Co2AsI, sheet, on the lattice of Fe2AsI by DFT (LDA) → density of states within about 0.2 eV of the Fermi level 1.064 states/eV per atom
SnWO5 (Cm, #8), at 5 GPa by DFT (r2SCAN) → mean electron mass 1.85 m_e
In2AlAsSb2 (P3m1, #156), at 2 GPa by DFT (PBEsol) → lattice constant a 4.377 Å, lattice constant c 10.68 Å, density 5.391 g/cm³, mean distance to the nearest neighbour 2.609 Å, shortest distance from As to its first shell of neighbours 2.434 Å, longest distance from As to its first shell of neighbours 2.649 Å
Ti3Al (P63/mmc), -0.5% uniaxial strain along [0001] by DFT (PBEsol) → energy relative to the unstrained cell 0.307 meV/atom, uniaxial stress, positive in tension -0.882 GPa
Hf4ZrN5 (I4/mmm, #139), -1% biaxial strain in the (001) plane by DFT (r2SCAN) → strain normal to the (001) plane 0.451 %
WTe2, freestanding sheet, +1% biaxial strain in its plane by Stillinger-Weber (force field) → lowest optical phonon at the zone centre (negative if imaginary) 111.2 cm⁻¹
Cd3HgS4 (Cm, #8) by rev-vdW-DF2 → calculated smallest direct gap 0.523 eV
CuZr (R-3m, #166) by DFT (PBE) → density of states within about 0.2 eV of the Fermi level 1.063 states/eV per atom, mean Fermi velocity 3.988 10⁵ m/s
Li2TaNbO6 (R-3, #148) by DFT (PBE) → elastic Debye temperature 608.1 K
Ti8C5 (R-3m, #166) by SevenNet-0 (machine-learned potential) → energy of formation -0.83 eV/atom
HgMg2STe2 (P3m1, #156) by PET-OMat-S (machine-learned potential) → energy of formation -0.74 eV/atom
Ta3C2 (P63/mmc, #194) by DFT (PBEsol) → lattice constant a 3.119 Å, lattice constant c 15.50 Å, density 14.41 g/cm³, mean distance to the nearest neighbour 2.161 Å
Sb2SC (P63/mmc) by DFT (PBE) (remark: doubtful: it includes the strain energy of another functional's geometry) → energy of formation 0.75 eV/atom
ZrHf2SSe5 (P3m1), +1% uniaxial strain along [0001], other dimensions held by r2SCAN+rVV10 (remark: without LO-TO splitting) → top optical phonon 303 cm-1
rutile TaO2 (P42/mnm, #136), at 9 GPa by rSCAN → density of states within about 0.2 eV of the Fermi level 0.358 states/eV per atom
hexagonal La2O3 (P-3m1), -1.5% biaxial strain in the (11-20) plane by DFT (r2SCAN) (remark: doubtful) → hole mass (harmonic mean over directions) 1.500 m_e
Pd5NiGe3 (Amm2, #38) by MACE-MPA-0 (machine-learned potential) (remark: without LO-TO splitting) → top optical phonon 245 cm-1
GeSb2Se4, freestanding sheet, -2% uniaxial strain in its plane, at right angles to a shortest lattice vector by HSEsol (remark: doubtful) → ionization energy 5.02 eV
BaReBi2 (I-4m2, #119) by DFT (LDA) (remark: doubtful: it includes the strain energy of another functional's geometry) → energy of formation 0.10 eV/atom
CaSrTiZrO6 (F-43m, #216) by DFT (PBE) → volume 13.1 Å³/atom
Ta4CN3 (P-3m1) by MACE-MPA-0 (machine-learned potential) → volume 10.8 Å³/atom
YCo4Ni (P-6m2, #187) by DFT (PBE) → volume 13.7 Å³/atom
WMo3Te8 (Imm2, #44), +2.4% uniaxial strain along [001] by rev-vdW-DF2 → longest distance from W to its first shell of neighbours 2.750 Å, mean transverse strain -0.487 %
YGa2N3 (P-3m1, #164) by MACE-MPA-0 (machine-learned potential) → energy of formation -0.49 eV/atom
WMo3S8 (Pmm2), +1% biaxial strain in the (010) plane by r2SCAN+rVV10 → mean electron mass 0.61 m_e
SnZn3O4 (P3m1, #156) by DFT (PBE) → energy of formation -1.41 eV/atom
zincblende CdTe, -1.6% uniaxial strain along [001] by DFT (PBE) → density 5.577 g/cm³, mean distance to the nearest neighbour 2.853 Å, shortest distance from Te to its first shell of neighbours 2.853 Å, longest distance from Te to its first shell of neighbours 2.853 Å, mean transverse strain 0.631 %; vs measured: unstrained CdTe (F-43m): density = 5.85 g/cm³ (polycrystal, hot-pressed)
RuCo (C2/m, #12), +2.25% uniaxial strain along [010] by DFT (PBE) → density of states within about 0.2 eV of the Fermi level 1.290 states/eV per atom, mean Fermi velocity 3.024 10⁵ m/s, spin polarisation near the Fermi level 6.32 %, largest spin moment on one atom 1.052 μB, energy relative to the unstrained cell 5.577 meV/atom, uniaxial stress, positive in tension 6.405 GPa
AuCuSn2 (P3m1, #156), -3.6% biaxial strain in the (0001) plane, other dimensions held by DFT (PBE) → density of states within about 0.4 eV of the Fermi level 0.327 states/eV per atom, energy relative to the unstrained cell 35.08 meV/atom, mean in-plane stress, positive in tension -7.885 GPa
InGa2AlO6 (Cm, #8) by PBEsol+D3(BJ) → calculated smallest direct gap 2.268 eV
ScAu2CrO4 (P-3m1, #164) by WC (remark: doubtful: it includes the strain energy of another functional's geometry) → energy of formation -1.73 eV/atom
Pt3Zn3Sn2 (Pm) by BLYP (remark: doubtful: it relaxed to a cell whose proportions differ from the given one's by over 8%) → calculated band gap 0.00 eV